First-principles data

crystal, symmetry, case, theory, result
orthorhombic TiSi, "Cmmm, #65", -, r2SCAN, volume 14.4 Å³ per atom
tetragonal Co₂NiSi₆, "I4/mmm, #139", "V_Si⁰ center (next to 4 Co), 45-atom supercell", PBE, mean outward shift of the defect site's first shell of neighbours -0.117 Å; largest shift of a host atom 0.117 Å
monoclinic InGaSSe, "Cm, #8", -, PBE+D3(BJ), lattice constant a 16.18 Å; lattice constant b 3.803 Å; lattice constant c 6.617 Å; density 4.867 g/cm³; mean distance to the nearest neighbour 2.455 Å; β of the conventional cell 97.88 °
tetragonal ScNbO₄, "I4̄m2, #119", -, r2SCAN, lattice constant a 3.937 Å; lattice constant c 10.22 Å; density 4.230 g/cm³; mean distance to the nearest neighbour 1.992 Å; mean distance from Sc to its 6 nearest neighbours 2.113 Å